Q: What does r2SCAN+U give for Ni$_{15}$RhSi$_8$O$_{32}$ (space group P-1, #2)?
A: The magnetic moment per atom is 0.00 μB per atom.

Q: What does r2SCAN+rVV10 give for CsK$_3$ (space group P6$_3$/mmc, #194) (remark: the magnetic order is undecided)?
A: The magnetic moment per atom is 0.12 μB per atom.